Computed values

compound	space group	theory	incompressibility [GPa]	measured
orthorhombic TlGaPAs	Pmm2	DFT-PBEsol	62	-
cubic RuRhGa2	Fm-3m	DFT-PBEsol	223	-
S	Pm-3m	PET-OMAD-S (machine-learned potential)	86	S (orthorhombic, Fddd): bulk modulus = 7.7 GPa
trigonal In3PAs2	P3m1	DFT-PBEsol	59	-